Within r²SCAN+rVV10, LaOs4Sb12 in Im-3 is found to have a density ρ of 9.65 g cm⁻³, an energy relative to competing phases of -32 meV per atom, a cohesive energy of the solid of 4.51 eV atom⁻¹ and a density of states at the Fermi level of 0.56 per eV per atom.
Within r2SCAN, Cu8HfMg3 in R3m, no. 160 is found to have a net magnetization of 0.0 Bohr magnetons per atom.
Ba7SrNi8F32 in P1 was studied in r²SCAN+U, where its net magnetization equals 0.0 Bohr magnetons per atom.
N24V47Zr in Cm, no. 8 was studied in r2SCAN, where its net magnetization equals 0.0 Bohr magnetons per atom.
BaTe2O6 in Cmcm was studied in r2SCAN, where its computed energy band gap equals 2.5 eV.
Within r2SCAN, the (101) surface of PuPd8 in I4/mmm is found to have a surface energy of 1.6 J m-2.
Within r2SCAN, the (01-18) surface plane of K6PdSn2 in R-3m, no. 166 (remark: perhaps lowered by a distortion) is found to have a surface energy of 0.3 J m-2.
CoRhAs in Pnma was studied in r2SCAN, where its maximum local magnetic moment equals 0.85 μB, its magnetic polarization J equals 0.25 T, its abs(P(E_F)) equals 48 % and its E(lowest non-FM order) − E(FM) equals 7 meV per magnetic atom.